perovskite-phase BaZrO₃ with Sn occupying 2 of the Zr sites in 8 formula units (one quasirandom arrangement, vanishing stress tensor, sp. gr. P4/mmm) was studied in r2SCAN+rVV10 (remark: not checked against measurements; its symmetry isn't settled), where its mean bond distance around Ba equals 2.953 Å, its d_min of Ba bonds equals 2.931 Å, its ECoN(Ba) equals 12.0, its max. Ba displacement from ideal site equals 0.02 Å, its mean bond distance around Sn equals 2.075 Å and its d_min of Sn bonds equals 2.067 Å. Within r2SCAN+rVV10, perovskite BaZrO3 with 1 Ga for Zr and 1 Ta for Zr in 8 formula units (lowest arrangement found, stress-free, space group P4/m) (remark: not checked against measurements; its symmetry isn't settled) is found to have a mean bond distance around Ba of 2.934 Å, a d_min of Ba bonds of 2.855 Å, an ECoN(Ba) of 11.9, a max. Ba displacement from ideal site of 0.09 Å, a mean bond distance around Zr of 2.092 Å and a d_min of Zr bonds of 2.066 Å.